Calculated properties

Task: estimate the r2SCAN + Boltzmann transport result for Cl adatom on fcc Al(100), one per surface cell (periodic surface cell of 128 Å²) (remark: this method missed its lab check).
Answer: 1 - p (0 for a specular surface) 0.133, (ρ$_{film}$ − ρ$_0$)·t/2 for a thick film with two identical surfaces 1.50 μΩ cm nm, non-specular (diffuse) scattering cross section per defect 7.5 Å² and increase in ρt over the clean surface, normalized to 1 defect per nm² 0.85 μΩ cm nm

Q: What does ωB97M-V//ωB97X-D3(BJ) give for the gas-phase dissociation ZnHF⁺ → ZnF + H⁺ (remark: not checked against measurements)?
A: The 0 K dissociation energy is 4.68 eV.

Task: estimate the LAK + defect scattering theory result for Si replacing Rh ($\mathrm{Si_{Rh}}$) in rhodium aluminide (Pm$\bar{3}$m) (remark: not checked against measurements).
Answer: residual resistivity increase per at.% of defects, dilute limit 42.0 μΩ cm per at.%

Task: estimate the rev-vdW-DF2//r2SCAN+rVV10 result for tetrakis(ethylmethylamido)hafnium adsorbed on amorphous Ta2O5 with 4.7 OH per nm² (1.27 nm² cell) (remark: not checked against measurements; crowded by its periodic images; one patch of a glass that a learned potential made; the slab has a lower form).
Answer: energy of molecular adsorption, with negative values meaning bound -1.77 eV

Q: What does LC-ωPBE-D3(BJ)/SMD//B3LYP-D4 with no outer waters give for the aqueous conversion of [MoF6(H2O)] (capped trigonal prismatic, singlet) to [MoF6(H2O)2] (dodecahedral, singlet) (equation balanced using liquid H2O) (remark: not checked against measurements)?
A: The ΔG°(25 °C) is 29.3 kJ/mol.

Q: What does r2SCAN-D4//PBE0-D3(BJ) give for the gas-phase reaction GaH2Ph → GaH2 + Ph (remark: not checked against measurements)?
A: The bond strength as the dissociation enthalpy at T = 298 K is 337.7 kJ/mol.

Q: What does HSE06-D3(BJ)//r2SCAN+rVV10 give for the reaction SiH3* + H* → SiH2* + H2(g) (elimination from an adsorbed fragment; the group's H leaves with the other site's H, and its Si atom bonds to that site) at an atom of a step's edge and the lower terrace's nearest (C-SiH3 and Si-H) on bilayer-stepped 4H-SiC(0001), otherwise H-saturated (surface supercell of 2.62 nm²) (remark: not checked against measurements)?
A: The overall reaction energy, products separated is 0.71 eV, the reaction energy to the adsorbed products, before desorption is 0.65 eV and the energy of desorption of the gaseous product is 0.06 eV.

Task: estimate the a collision-limit estimate on r2SCAN-D4//PBE0-D3(BJ) result for the gas-phase reaction Te(NHMe)2 → Te(NHMe) + NHMe (remark: not checked against measurements).
Answer: upper bound on log10(k∞/s⁻¹) at 200 °C -0.4, upper bound on log10(k∞/s⁻¹) at 300 °C 3.0 and upper bound on log10(k∞/s⁻¹) at 400 °C 5.4

Q: What does transition-state theory on r2SCAN+rVV10 give for HfCl4 adsorbed on a full inhibitor layer of HCOOH (bound by HCOOH → CHO2* + ½ H2; 7.6 per nm²), less one molecule per cell, on clean Ru(0001) surface (supercell area of 1.57 nm²) (remark: not checked against measurements; the inhibitors move aside, over an unknown barrier; with estimated vibrations)?
A: The Arrhenius activation energy for molecular desorption (250 °C) is 2.00 eV, the log₁₀ of the Arrhenius prefactor for desorption of the intact molecule, in s⁻¹, at 250 °C is 17.0, the lg(k$_{des}$/s⁻¹), molecular desorption, T = 150 °C is -6.9, the lg(k$_{des}$/s⁻¹), molecular desorption, T = 250 °C is -2.3 and the lg(k$_{des}$/s⁻¹), molecular desorption, T = 350 °C is 0.8.

Task: estimate the r2SCAN ΔSCF on r2SCAN+rVV10 geometries result for a C atom (in C9H22N3, which has no bond to the surface; bonded to H, N and 2 C; one of 2 alike) of reacted N,N'-diisopropyl-N'',N''-dimethylguanidine (turned into C9H22N3 (with H from the slab, with no bond to the surface)) on α-cristobalite SiO$_2$(101) surface with 4.9 single silanol groups per nm² (surface concentration Γ = 0.61 nm⁻²) (remark: its lab check passed, but had no case like this; other products may be lower).
Answer: C 1s core-level binding energy (CLBE, from the surface's pre-adsorption vacuum level, aligned to one measured peak) 292.16 eV

Q: What does PBE0-D3(BJ)//ωB97X-D3(BJ) give for gaseous HfF2 (name: hafnium difluoride) (remark: not checked against measurements; the spin-orbit correction may lower a closed shell slightly too much)?
A: The first vertical ionization energy is 7.84 eV, the adiabatic ionisation potential (AIP) is 7.52 eV, the EA_vert is 0.87 eV and the adiabatic electron affinity is 0.91 eV.

Task: estimate the ωB97X-D3(BJ) result for gaseous GeF3Br⁺ (doublet, cation of: bromotrifluorogermane).
Answer: Ge–F interatomic distance (central atom to ligand) 1.672 angstrom, Ge–Br separation 2.450 angstrom, smallest Br–Ge–F bond angle 98 °, largest bromine–germanium–fluorine bond angle 103 °, smallest ∠(F–Ge–F) 115 ° and maximum F-Ge-F angle 116 °

Q: What does ωB97M-V//ωB97X-D3(BJ) give for the gas-phase dissociation SiEt(OMe)2⁻ → SiEt(OMe)⁻ + OCH3 (remark: not checked against measurements)?
A: The 0 K dissociation energy is 4.37 eV.

Task: estimate the harmonic transition-state theory on optB88-vdW//rev-vdW-DF2 result for the elementary step cyclo-C5* → CCCCC* on the Rh(111) surface (ring-C5: a ring of bare carbon atoms) (remark: the same calculation in rev-vdW-DF2 missed its lab check on barriers).
Answer: lg(k$_{fwd}$/s⁻¹) at 200 °C 10.7, lg(k$_{fwd}$/s⁻¹) at 300 °C 11.2, lg(k$_{fwd}$/s⁻¹) at 400 °C 11.5 and log10 of the reverse rate coefficient in s⁻¹ at 300 °C -5.4

Q: What does DFT-r2SCAN give for an O atom (bonded to 2 In and 1 Ga at 1.86 to 2.10 Å) in amorphous oxide with a metal composition of In:Ga:Zn = 2:2:1 (quenched sample no. 6, free of defects) (remark: such values missed their lab check; a learned potential made the glass)?
A: The ¹⁷O QCC (C_Q) is 4.88 MHz and the EFG tensor asymmetry is 0.64.

Q: What does DFT-r2SCAN give for a Zn atom (bonded to 4 O at 1.90 to 2.05 Å) in amorphous In-Ga-Zn oxide (In:Ga:Zn = 4:2:3) (defect-free, quenched sample 1) (remark: such values missed their lab check; a learned potential made the glass)?
A: The nuclear quadrupole coupling constant C_Q of ⁶⁷Zn is 22.8 MHz and the EFG tensor asymmetry is 0.79.

Q: What does rev-vdW-DF2//r2SCAN+rVV10 give for the reaction MoO2Cl2 → MoO2Cl* + Cl* at a full inhibitor layer of ethanol (bound by EtOH → C2H5O* + ½ H2; 5.9 per nm²), less one molecule per cell, on clean Mo(110) surface (supercell area of 1.54 nm²) (remark: not checked against measurements; the reference layer relaxed to a lower form)?
A: The energy change of reaction from isolated reactants to adsorbed products is -3.88 eV.

Task: estimate the DD-RSH-CAM result for As replacing Y ($\mathrm{As_{Y}}$) in rhombohedral yttrium oxyfluoride (R$\bar{3}$m).
Answer: nearest-neighbor As-O distance (charge state +2) 1.67 angstrom, As displacement from the ideal lattice site, charge state +2 0.74 angstrom, nearest-neighbor As-O distance (charge state 0) 1.80 angstrom, As displacement from the ideal lattice site, charge state 0 0.43 angstrom, nearest-neighbor As-O distance (charge state -2) 1.86 angstrom and As displacement from the ideal lattice site, charge state -2 0.95 angstrom

Q: What does r2SCAN+rVV10 give for a free-standing (100) film of 2 cation layers cut from non-polar orthorhombic (Pbcn) ZrO2 (indexed on a 5.0 × 5.6 × 5.2 Å cell, bare) (remark: not checked against measurements; the Pbcn crystal isn't quite a minimum; the film left that phase as it relaxed, and what it became depends on the search)?
A: The excess stress per surface in the direction of the 5.18 Å cell edge (positive values tensile) is 0.78 N/m, the surface excess stress per side of the slab, at right angles to the 5.18 Å cell axis (negative if compressive) is 2.31 N/m and the excess shear stress abs(σ$_{12}$) per slab surface (axis 1 along the 5.18 Å lattice vector) is 4.71 N/m.

Task: estimate the transition-state theory on optB88-vdW//r2SCAN+rVV10 result for W(CO)6 adsorbed on TiN (100), bare (supercell area of 1.16 nm²) (remark: not checked against measurements).
Answer: Arrhenius activation energy for molecular desorption (250 °C) 1.32 eV, lg(k$_{des}$/s⁻¹), molecular desorption, T = 150 °C 3.6, lg(k$_{des}$/s⁻¹), molecular desorption, T = 250 °C 6.7, lg(k$_{des}$/s⁻¹), molecular desorption, T = 350 °C 8.7 and lg(k$_{des}$/s⁻¹), molecular desorption, T = 450 °C 10.1

Q: What does rev-vdW-DF2 give for rhombohedral boron carbide?
A: The average volume per atom is 7.4 A^3/atom.

Q: What does B2GP-PLYP-D3(BJ)//ωB97X-D3(BJ) give for the gas-phase dissociative ionization e⁻ + GeMe3(NEt2) → GeMe3 + NEt2⁺ (rearranged) + 2 e⁻ (remark: not checked against measurements)?
A: The thermodynamic threshold (T = 0 K) is 8.31 eV.

Task: estimate the transition-state theory on r2SCAN+rVV10 result for H2 adsorbed on Si(100)-(2×1), with one H on each dimer atom, carrying the product of Si-H* + MoCl5 → Si-MoCl4* + HCl (1.18 nm² slab cell, gas phase at 10 Pa) (remark: not checked against measurements).
Answer: log₁₀ of the equilibrium fractional surface coverage of the undissociated molecule at 250 °C, reactions excluded -7.1

Q: What does DD-PBE0 on HSE06 geometries give for Ti replacing Hf neighboring an O-site vacancy ($\mathrm{Ti_{Hf}}$–$\mathrm{V_{O}}$) in monoclinic hafnium oxide (P2$_1$/c) (charge -2, spin 1, on the O site with 4 Hf at a mean 2.20 Å, about C1 symmetry, nucleus: O with 2 Hf at 1.98 to 2.06 Å and 1 Ti at 2.13 Å, 2.13 Å from the atom with the most spin)?
A: The isotropic hyperfine parameter a for ¹⁷O is 2.13 MHz, the A$_{dip}$(¹⁷O) (A∥ = A$_{iso}$ + 2A_dip) is -0.55 MHz, the ¹⁷O quadrupolar coupling constant C$_Q$ is -0.26 MHz and the N↑ − N↓ in the atom's Voronoi cell is 0.025 electrons.

Q: What does CCSD(T)//ωB97X-D3(BJ) give for gaseous Ti(SH)3 (name: tris(sulfanyl)titanium) (remark: not checked against measurements; a large triples correction)?
A: The first vertical ionization energy is 7.95 eV and the adiabatic ionisation potential (AIP) is 7.61 eV.

Q: What does ωB97X-D3(BJ) give for the transition state of the gas-phase silylation Nb(CH3O)5 + Si2H6 → Nb(CH3O)4(SiH3) + SiH3OCH3 (singlet path)?
A: The modulus of the imaginary frequency ω‡ is 211 1/cm, the length of the additional Nb-H bond between the two reactants is 2.28 angstrom, the Mayer bond order for the additional inter-reactant Nb-H bond is 0.19 and the Hirshfeld partial charge summed over the first reactant's atoms is 0.26 e.

Task: estimate the ωB97M-V/SMD//B3LYP-D4 with 12 explicit outer waters and a learned potential's vibrations result for the aqueous conversion of [RuO(O2)(OH)2(H2O)] (trigonal bipyramidal, triplet, ligand bound by 1 O) to [RuO(O2)(OH)2(H2O)2] (octahedral, triplet, ligand bound by 1 O) (balanced by liquid water; ligand, in any protonation state: peroxide) (remark: not checked against measurements; unsure by about 10 kJ/mol; a ligand is largely a radical, so the oxidation state is only formal).
Answer: ΔG°(25 °C) 67.0 kJ/mol

Q: What does RPBE ΔSCF on r2SCAN+rVV10 geometries give for a surface Si atom (bonded to 3 Co and 3 Si, and to F of the adsorbate; 0.2 Å below the adsorbate-free surface's top heavy atom; one of 3 alike) beside reacted ClF3 (split into Cl (on Si) and 3 × F (on Si)) on pristine CoSi$_2$(111) terminated by a complete Si–Co–Si triple layer (surface concentration Γ = 0.91 nm⁻²) (remark: its lab check passed, but had no case like this; other products may be lower)?
A: The Si 2p3/2 core-level binding energy relative to E$_F$ (calibrated against one experimental peak) is 100.27 eV and the XPS chemical shift of Si 2p3/2 from the substrate component is 0.78 eV.

Q: What does r2SCAN+rVV10 give for the reaction Al(HCOO)2* + F* + HCOOH(g) → Al(HCOO)3* + HF(g) at a top Al atom (originally bonded to 3 F and 3 O) on fluorinated α-Al$_2$O$_3$(0001) with 10.2×10¹⁴ F/cm² (surface: rebuilt, cell area: 1.37 nm²) (remark: not checked against measurements; the starting site has a lower form; the surface has many rebuilt forms, and lower ones may exist)?
A: The reaction energy of the ligand's uptake is 0.38 eV.

Q: What does HSE06-D3(BJ)//r2SCAN+rVV10 give for the reaction La(acac)3* + 3 H* (on O) → La vacancy holding 3 H + La(acac)3(g) at a top La atom (originally bonded to 6 O) on bare hexagonal La2O3(0001) (1.20 nm² cell) (remark: not checked against measurements; a state may be metastable; crowded by its periodic images)?
A: The energy required for desorption of the etch product is 5.01 eV.

Q: What does transition-state theory on r2SCAN+rVV10 give for the reaction Si2H6(g) → Si2H5* + H* (dissociative adsorption) at the two atoms of one dimer (bare Si and bare Si) on clean Si0.25Ge0.75(001)-2×1 (2.51 nm² cell) (remark: this method missed its lab check on barriers; one random arrangement of the alloy)?
A: The lg(r/s⁻¹) per free surface site, gas → TS, 1 Torr, 300 °C is 4.3, the lg(r/s⁻¹) per free surface site, gas → TS, 1 Torr, 400 °C is 3.9, the lg(r/s⁻¹) per free surface site, gas → TS, 1 Torr, 500 °C is 3.6, the log10(k/s⁻¹) from the adsorbed state at 300 °C is 11.3, the log10(k/s⁻¹) from the adsorbed state at 400 °C is 11.4 and the log10(k/s⁻¹) from the adsorbed state at 500 °C is 11.5.

Task: estimate the DD-r2SCAN result for an O-site vacancy ($\mathrm{V_{O}}$) in rhombohedral lanthanum aluminate (ground-state configuration in each charge state) (remark: rough, as the host's stress is far from linear; not checked against measurements).
Answer: ΔV$_{rel}$ (q = +2, E$_F$ = E$_V$) 0.1 Å³, V$_{rel}$ (q = +2, E$_F$ = CBM) -2.5 Å³, gradient of formation energy against tensile biaxial strain, (001) plane, charge +2, p-type limit (E$_F$ at VBM) 15 meV/%, rate of change of the formation energy with uniaxial-stress tensile strain along [100], q = +2, Fermi energy at the valence band edge, lowest value over orientations -7 meV/% and maximum strain derivative of the defect formation energy over orientations, uniaxial tension along [100], charge state +2, Fermi level at the VBM 9 meV/%